Relaxed structures from a DFT study of the aqueous cleavage of the Ge-Ge bond of Ge(GeH3)(OH)2-GeH3 (a cluster model of germanium) by HF2⁻; 6 further explicit waters

They can include metastable forms and fragments. Learned potentials proposed many of the starting structures.

The reactants' complex (2 F, 3 Ge, 21 H and 8 O atoms, charge -1, singlet), relaxed in B3LYP-D4 in a continuum of water:
34
pbc="F F F"
O 0.356 -1.482 0.291
Ge -0.184 -1.504 -1.456
O -0.26 0.248 -1.973
Ge 1.552 -2.606 -2.782
Ge -2.485 -2.311 -1.45
F 2.856 -0.532 0.501
F 3.126 0.428 2.567
O -1.003 -0.296 2.331
O -3.217 0.902 1.347
O -1.809 2.124 -0.709
O 0.82 1.751 2.892
O 0.516 3.088 0.45
O 2.068 1.464 -1.181
H 1.294 -1.183 0.377
H 0.612 0.69 -1.797
H 1.753 -4.052 -2.289
H 2.877 -1.831 -2.643
H 1.133 -2.632 -4.264
H -2.498 -3.797 -1.048
H -3.327 -1.5 -0.451
H -3.072 -2.161 -2.865
H 3.01 -0.034 1.592
H -0.4 0.435 2.593
H -0.539 -0.736 1.574
H -3.784 0.203 0.988
H -2.432 0.423 1.729
H -1.336 1.388 -1.17
H -2.35 1.687 -0.011
H 1.7 1.306 2.86
H 0.794 2.227 3.736
H -0.356 2.787 0.094
H 0.591 2.667 1.335
H 1.59 2.085 -0.579
H 2.408 0.757 -0.588

The products' complex (2 F, 3 Ge, 21 H and 8 O atoms, charge -1, singlet), relaxed in B3LYP-D4 in a continuum of water:
34
pbc="F F F"
O 0.909 -1.556 -0.66
Ge 0.621 -0.863 0.957
O 0.945 0.896 0.923
Ge 1.613 -2.093 2.811
Ge -0.987 -4.532 -0.072
F -1.189 -0.878 1.114
F 1.386 1.889 -1.42
O 3.235 -0.048 -1.661
O -0.18 3.931 -1.783
O -0.277 0.08 -2.452
O -2.246 3.105 -0.138
O -2.56 0.493 -0.934
O -0.871 2.486 2.196
H 0.438 -1.034 -1.371
H 1.094 1.277 0.004
H 2.542 -1.119 3.547
H 2.386 -3.266 2.199
H 0.462 -2.569 3.704
H 0.2 -4.842 -1
H -1.786 -5.826 0.179
H -0.466 -3.989 1.267
H 2.657 -0.763 -1.333
H -1.903 -3.489 -0.733
H 2.638 0.735 -1.621
H 0.267 4.726 -1.457
H 0.471 3.189 -1.645
H -1.134 0.254 -1.992
H 0.313 0.816 -2.157
H -1.794 2.954 0.725
H -1.532 3.449 -0.727
H -2.204 -0.007 -0.176
H -2.485 1.442 -0.658
H -0.391 3.231 2.588
H -0.173 1.921 1.778

An intermediate (2 F, 3 Ge, 21 H and 8 O atoms, charge -1, singlet), relaxed in B3LYP-D4 in a continuum of water:
34
pbc="F F F"
O -0.315 -0.629 1.797
Ge -1.581 -1.673 0.9
O -2.149 -2.602 2.431
Ge -3.548 -0.38 0.265
Ge -0.552 -3.532 -0.29
F -0.713 -0.498 -0.954
F 2.534 1.984 1.2
O -0.896 2.077 -0.939
O 0.144 1.903 1.383
O 2.448 -0.739 1.298
O 0.981 3.247 -2.58
O 2.926 1.765 -1.435
O 1.848 -0.78 -1.453
H -0.402 -0.811 2.748
H -2.774 -2.076 2.954
H -4.764 -0.828 1.107
H -3.297 1.117 0.522
H -3.874 -0.592 -1.224
H 0.98 -3.443 -0.173
H -1.019 -4.869 0.326
H -0.949 -3.505 -1.776
H 1.219 1.969 1.302
H -0.262 2.469 -1.587
H -0.852 1.085 -1.056
H -0.069 0.929 1.575
H -0.259 2.073 0.447
H 2.6 0.234 1.308
H 1.489 -0.816 1.497
H 1.747 2.728 -2.209
H 0.932 2.993 -3.513
H 2.555 0.855 -1.548
H 2.836 1.922 -0.463
H 2.17 -0.902 -0.532
H 0.867 -0.677 -1.327

An intermediate (2 F, 3 Ge, 21 H and 8 O atoms, charge -1, singlet), relaxed in B3LYP-D4 in a continuum of water:
34
pbc="F F F"
O -1.118 -1.179 -0.036
Ge -1.351 0.662 -0.024
O -3.292 0.515 -0.231
Ge -1.374 1.629 2.218
Ge -0.964 1.709 -2.192
F 0.825 0.682 0.109
F -4.146 -0.602 -2.176
O 0.118 -2.296 -2.211
O 2.328 -0.713 -1.614
O 2.243 -0.494 2.086
O -0.012 -2.143 2.357
O 1.703 3.148 0.705
O 3.844 -1.949 0.289
H -1.996 -1.595 -0.058
H -3.734 0.187 0.568
H -1.568 3.154 2.101
H -2.568 1.039 2.997
H -0.069 1.34 2.976
H -2.296 2.153 -2.83
H -0.054 2.937 -2.019
H -0.271 0.695 -3.121
H -3.783 -0.129 -1.334
H -0.358 -1.886 -1.446
H -0.324 -1.937 -2.995
H 1.816 -0.127 -1.008
H 1.638 -1.335 -1.941
H 1.726 -0.004 1.407
H 2.867 -1.036 1.553
H 0.825 -1.626 2.383
H -0.431 -1.836 1.523
H 1.467 3.257 1.638
H 1.381 2.245 0.478
H 3.613 -2.89 0.31
H 3.315 -1.572 -0.463

An intermediate (2 F, 3 Ge, 21 H and 8 O atoms, charge -1, singlet), relaxed in B3LYP-D4 in a continuum of water:
34
pbc="F F F"
O 0.918 1.976 -0.464
Ge 0.588 2.288 1.278
O -0.831 1.317 1.784
Ge 2.506 2.322 2.784
Ge 2.991 -0.631 -0.19
F -0.209 3.883 1.152
F -1.666 -2.342 -0.202
O 1.244 -1.978 -3.175
O -1.274 1.203 -1.93
O -3.052 1.398 0.129
O -0.224 -1.294 1.732
O -1.136 -1.307 -2.31
O -3.963 -1.209 0.408
H 1.606 1.25 -0.53
H -0.614 0.339 1.79
H 2.826 0.857 3.103
H 2.092 3.102 4.04
H 3.657 3.008 2.038
H 2.427 -1.589 0.971
H 4.513 -0.769 0.279
H 3.103 -1.837 -1.253
H -1.162 -0.28 -2.167
H 1.273 -2.905 -3.459
H 1.923 -1.908 -2.469
H -1.994 1.301 -1.251
H -0.46 1.492 -1.448
H -2.307 1.411 0.775
H -3.439 0.496 0.221
H 0.709 -1.365 1.455
H -0.743 -1.712 0.996
H -0.21 -1.57 -2.616
H -1.349 -1.779 -1.377
H -4.614 -1.476 -0.258
H -3.131 -1.692 0.166

An intermediate (2 F, 3 Ge, 21 H and 8 O atoms, charge -1, singlet), relaxed in B3LYP-D4 in a continuum of water:
34
pbc="F F F"
O -0.736 1.589 1.209
Ge 0.501 2.18 0.06
O 0.721 0.991 -1.27
Ge 2.474 3.066 1.182
Ge 2.771 -1.228 0.091
F -0.386 3.444 -0.874
F -1.074 -2.467 -2.732
O 0.278 -0.471 2.824
O -1.518 -0.196 -2.125
O -2.643 -0.136 0.294
O -0.172 -3.558 -0.362
O -1.554 -2.184 1.609
O -2.333 2.523 -2.766
H -1.468 1.05 0.81
H 1.386 0.291 -0.979
H 2.042 4.328 1.939
H 3.499 3.372 0.085
H 2.95 1.957 2.126
H 4.354 -1.439 0.042
H 2.443 -2.801 0.049
H 2.713 -1.153 1.695
H -1.272 -1.474 -2.48
H 1.146 -0.688 2.434
H -0.031 0.31 2.31
H -2.04 -0.211 -1.278
H -0.651 0.219 -1.854
H -3.586 -0.025 0.486
H -2.334 -0.945 0.798
H 0.759 -3.28 -0.269
H -0.456 -3.198 -1.229
H -1.056 -2.687 0.92
H -0.869 -1.658 2.086
H -1.697 2.916 -2.142
H -2.16 1.564 -2.69

An intermediate (2 F, 3 Ge, 21 H and 8 O atoms, charge -1, singlet), relaxed in B3LYP-D4 in a continuum of water:
34
pbc="F F F"
O 1.271 -0.316 0.893
Ge -0.129 0.12 1.973
O -1.51 0.32 0.044
Ge -1.596 -1.725 2.62
Ge -0.54 2.525 2.077
F 0.974 -0.003 3.492
F -0.641 -0.779 -3.262
O 2.881 1.814 0.487
O -2.189 -1.891 -1.441
O 1.143 -1.484 -1.584
O -0.646 1.606 -2.183
O -0.151 -3.634 -0.486
O 1.995 2.461 -2.019
H 1.056 -0.673 -0.002
H 0.438 -2.925 -0.841
H -0.776 -3.032 2.59
H -2.072 -1.476 4.065
H -2.816 -1.862 1.695
H 0.413 3.184 3.094
H -1.995 2.781 2.515
H -0.316 3.154 0.689
H -0.624 0.74 -2.672
H 2.595 2.475 1.136
H 2.332 2.287 -1.103
H -1.663 -1.514 -2.196
H -1.789 -0.521 -0.398
H 0.497 -1.199 -2.302
H 2.021 -1.503 -1.991
H -1.148 0.874 -0.698
H 0.291 1.906 -2.129
H -0.076 -3.562 0.478
H -1.606 -2.589 -1.072
H 2.066 3.42 -2.136
H 2.306 1.022 0.665
